We ran r2SCAN meta-GGA on Fe<sub>10</sub>AlB<sub>3</sub> (Fm-3m, #225) and found that its misfit strain for the best symmetry-preserving match to MgO(001) is 21 %, its smallest commensurate supercell area on MgO(001) with strain ≤ 2% is 115 Å², its misfit strain ε on the MgO(001) substrate (optimal simple match with symmetry preserved) is 21 % and its misfit strain for the best simple lattice match to MgO(001) is 21.0 %.

When the NiTiO<sub>3</sub>(10-11)/rhombohedral Al<sub>2</sub>O<sub>3</sub>(01-12) interface is calculated with r2SCAN+rVV10, the work of separation (WoS) is 1.53 J m-2, the closest atomic contact across the interface is 1.82 angstrom and the interface dipole is 0.175 eV.

When the Ca(111)/Ba<sub>3</sub>Nb<sub>2</sub>O<sub>8</sub>(0001) interface is calculated with r2SCAN+rVV10 (remark: this method failed a lab check: work of separation), the work of separation (WoS) is 0.559 J m-2.

When P-3m1 MgCl2(0001) on P-3m1 CaMg2Sb2(0001) is calculated with r2SCAN+rVV10, the work of separation (WoS) is 0.178 J m-2, the closest atomic contact across the interface is 3.16 angstrom and the interface dipole is -0.522 eV.

When Pt3Ir on amorphous Al2O3 is calculated with r2SCAN meta-GGA (remark: a learned potential made the glass), the Φ<sub>m</sub>,vac (separated metal slab) is 5.37 eV and the work of separation W<sub>sep</sub> without relaxation is 1.19 J m-2.

When WSe2 on Mo0.25W0.75Se2 is calculated with r2SCAN+rVV10, the interlayer binding energy is 17.5 meV Å⁻², the interfacial distance is 3.55 angstrom and the interface dipole is -0.0222 eV.

When the IrO<sub>2</sub>(100)/CaGe<sub>2</sub>O<sub>5</sub>(100) interface is calculated with r2SCAN+rVV10 (remark: this method failed a lab check: work of separation), the work of separation (WoS) is 1.60 J m-2.

When the β-Al<sub>0.25</sub>In<sub>0.25</sub>Ga<sub>1.5</sub>O<sub>3</sub>/β-(Al<sub>x</sub>Ga<sub>1−x</sub>)<sub>2</sub>O<sub>3</sub> (x = 0.25) interface on β-Al<sub>0.25</sub>In<sub>0.25</sub>Ga<sub>1.5</sub>O<sub>3</sub>(−201) is calculated with a dielectric-dependent hybrid + spin-orbit coupling (remark: this method failed a lab check: barrier for holes), the valence band offset (first layer relative to the second layer) is 0.0536 eV.

We ran HSE06 + spin-orbit coupling on the In<sub>0.625</sub>Ga<sub>0.375</sub>As<sub>0.125</sub>P<sub>0.875</sub>/In<sub>0.5</sub>Al<sub>0.375</sub>Ga<sub>0.125</sub>As interface on In<sub>0.625</sub>Al<sub>0.375</sub>As(001) and found that its conduction band offset (second layer relative to the first layer) is 0.0180 eV, its valence band offset (first layer relative to the second layer) is -0.0344 eV, its computed energy gap of the first layer is 1.13 eV and its computed energy gap of the second layer is 1.12 eV.

When Cu with Au in solid solution is calculated with r2SCAN meta-GGA, the stacking-fault energy slope is -0.732 mJ/m² per at.%, the SFE of the pure metal is 51.1 mJ/m² and the ΔV per solute atom is 7.04 Å3.

We ran r2SCAN+rVV10 with HSE06 band edges on TiO<sub>2</sub>(100) [P4<sub>2</sub>/mnm] grown on cubic LaAlO<sub>3</sub>(110) and found that its valence band offset (film relative to the substrate) is -0.000475 eV and its conduction band offset (film relative to the substrate) is -1.49 eV.

When Ni<sub>2</sub>ZrGe (P2<sub>1</sub>/c, #14) is calculated with r2SCAN meta-GGA, the minimum matching area A<sub>min</sub> on diamond(001) for a misfit tolerance of 2% is 177 Å² and the misfit strain for the best simple match to diamond(001) is 21.1 %.

When P42/mnm SnO2(100) on P-3m1 CaZn2P2(10-11) is calculated with r2SCAN+rVV10, the work of separation (WoS) is 0.775 J m-2, the closest atomic contact across the interface is 2.10 angstrom and the interface dipole is 1.74 eV.

We ran r2SCAN+rVV10 on the TaNi<sub>2</sub>(110)/InSbS<sub>3</sub>(001) interface (remark: this method failed a lab check: work of separation) and found that its work of separation (WoS) is 2.18 J m-2.

When KTaO<sub>3</sub>(100) grown on Cu<sub>2</sub>CdSnS<sub>4</sub>(001) is calculated with r2SCAN+rVV10 with HSE06 band edges, the valence band offset (film relative to the substrate) is -2.28 eV and the conduction band offset (film relative to the substrate) is 0.0792 eV.

When the Re(10-11)/Sc<sub>2</sub>O<sub>3</sub>(110) interface is calculated with r2SCAN+rVV10, the closest atomic contact across the interface is 2.00 angstrom and the interface dipole is 2.67 eV.

When the Mo(100)/Sr<sub>4</sub>As<sub>2</sub>O(001) interface, coincidence cell 2 is calculated with r2SCAN+rVV10 (remark: this method failed a lab check: work of separation), the work of separation (WoS) is 1.56 J m-2.

When monolayer MgI<sub>2</sub> stacked on monolayer GeH is calculated with r2SCAN+rVV10 with HSE06 band edges, the conduction band offset (top layer relative to the bottom layer) is 0.672 eV.

When ZnTe(110) grown on Y<sub>2</sub>SiO<sub>5</sub>(10-1) is calculated with r2SCAN+rVV10 with HSE06 band edges, the valence band offset (film relative to the substrate) is 3.12 eV and the conduction band offset (film relative to the substrate) is -1.41 eV.

We ran HSE06 + spin-orbit coupling on the Cd<sub>x</sub>Mg<sub>1−x</sub>S (x = 0.4375)/GaAs interface on Ge(110) (remark: this method failed a lab check: barrier for electrons) and found that its conduction band offset (second layer relative to the first layer) is 0.00887 eV.

We ran r2SCAN+rVV10 on the Au(100)/Ga<sub>2</sub>Se<sub>3</sub>(010) interface and found that its closest atomic contact across the interface is 2.47 angstrom and its interface dipole is 0.324 eV.

We ran r2SCAN+rVV10 with HSE06 band edges on NaI(110) grown on cubic ZnS(110) and found that its valence band offset (film relative to the substrate) is -0.556 eV and its conduction band offset (film relative to the substrate) is 0.508 eV.

When the ZnCr<sub>2</sub>O<sub>4</sub>(111)/hexagonal MoTe<sub>2</sub>(0001) interface is calculated with r2SCAN+rVV10, the work of separation (WoS) is 0.299 J m-2, the closest atomic contact across the interface is 2.74 angstrom and the interface dipole is 0.261 eV.

We ran r2SCAN+rVV10 on the TaO<sub>2</sub>(100)/RuGa<sub>2</sub>(010) interface (remark: this method failed a lab check: work of separation) and found that its work of separation (WoS) is 1.45 J m-2.